Calculated properties

Hg on Al's site in α-Al2O3 in R-3c (in its lowest form at each charge) was studied in r²SCAN (remark: not checked against measurements), where its relaxation volume of the defect with charge -1, electron chemical potential at the VBM equals 14.4 Å^3, its relaxation volume at charge -1, Fermi level at the bottom of the conduction band equals 6.5 Å^3, its gradient of formation energy against tensile biaxial strain, (001) plane, charge -1, p-type limit (E_F at VBM) equals -526 meV/% and its first derivative of the defect formation energy with respect to tensile strain, [100] uniaxial stress, q = -1, Fermi level pinned at the top of the valence band equals -186 meV/%. Nb on Si's site in alpha-quartz SiO2 in P3221 (in its lowest form at each charge) was studied in HSE (remark: not checked against measurements), where its relaxation volume of the defect with charge -1, electron chemical potential at the VBM equals 22.3 Å^3 and its relaxation volume at charge -1, Fermi level at the bottom of the conduction band equals 5.5 Å^3. Within r²SCAN, a Ta(i) center in β-Si3N4 in P63/m, No. 176 (lowest formation energy configuration for each q) (remark: not checked against measurements) is found to have a relaxation volume of the defect with charge +1, electron chemical potential at the VBM of 4.0 Å^3 and a relaxation volume at charge +1, Fermi level at the bottom of the conduction band of 6.3 Å^3. Within DD-r²SCAN, a V(C) center in β-SiC (lowest formation energy configuration for each q) (remark: not checked against measurements) is found to have a relaxation volume of the defect with charge +1, electron chemical potential at the VBM of -1.2 Å^3, a relaxation volume at charge +1, Fermi level at the bottom of the conduction band of -1.5 Å^3, a biaxial strain coefficient of the defect formation energy ((001) plane, tensile positive), lowest value over all orientations, charge state +1, Fermi energy at the valence-band edge of -37 meV/%, a biaxial strain coefficient of the defect formation energy ((001) plane, tensile positive), highest value over all orientations, charge state +1, Fermi energy at the valence-band edge of 146 meV/%, a strain derivative of the defect formation energy for uniaxial stress along [110] (tensile strain positive), charge state +1, E_F at the VBM, minimum over defect orientations of -20 meV/% and a maximum strain derivative of the defect formation energy over orientations, uniaxial tension along [110], charge state +1, Fermi level at the VBM of 77 meV/%. The H(i)–V(Hf) complex in hafnon (HfSiO4) (lowest formation energy configuration for each q) was studied in HSE (remark: not checked against measurements), where its relaxation volume of the defect with charge -1, electron chemical potential at the VBM equals 5.2 Å^3, its relaxation volume at charge -1, Fermi level at the bottom of the conduction band equals 1.2 Å^3, its gradient of formation energy against tensile biaxial strain, (001) plane, charge -1, p-type limit (E_F at VBM) equals -37 meV/%, its strain derivative of the defect formation energy for uniaxial stress along [100] (tensile strain positive), charge state -1, E_F at the VBM, minimum over defect orientations equals -75 meV/% and its maximum strain derivative of the defect formation energy over orientations, uniaxial tension along [100], charge state -1, Fermi level at the VBM equals 39 meV/%. The V(O)–Si(Hf) complex in baddeleyite-type HfO2 (lowest formation energy configuration for each q) was studied in HSE (remark: not checked against measurements), where its relaxation volume of the defect with charge +2, electron chemical potential at the VBM equals -1.6 Å^3, its relaxation volume at charge +2, Fermi level at the bottom of the conduction band equals -1.5 Å^3, its gradient of formation energy against tensile biaxial strain, (001) plane, charge +2, p-type limit (E_F at VBM) equals 181 meV/% and its first derivative of the defect formation energy with respect to tensile strain, [100] uniaxial stress, q = +2, Fermi level pinned at the top of the valence band equals 76 meV/%. An In(Ag) center in Ag in Fm-3m, No. 225 was studied in r²SCAN, where its relaxation volume in a 216-site supercell equals 4.4 Å^3, its nearest defect atom–Ag distance equals 2.93 Å and its Bader charge of the In defect atom equals 0.46 e. Within HSE, an Au(Si) center in Si (lowest formation energy configuration for each q) (remark: the spin is unsure) is found to have a relaxation volume of the defect with charge -1, electron chemical potential at the VBM of 2.1 Å^3, a relaxation volume at charge -1, Fermi level at the bottom of the conduction band of 4.9 Å^3, a biaxial strain coefficient of the defect formation energy ((001) plane, tensile positive), lowest value over all orientations, charge state -1, Fermi energy at the valence-band edge of -177 meV/%, a biaxial strain coefficient of the defect formation energy ((001) plane, tensile positive), highest value over all orientations, charge state -1, Fermi energy at the valence-band edge of 64 meV/%, a strain derivative of the defect formation energy for uniaxial stress along [110] (tensile strain positive), charge state -1, E_F at the VBM, minimum over defect orientations of -83 meV/% and a maximum strain derivative of the defect formation energy over orientations, uniaxial tension along [110], charge state -1, Fermi level at the VBM of 30 meV/%.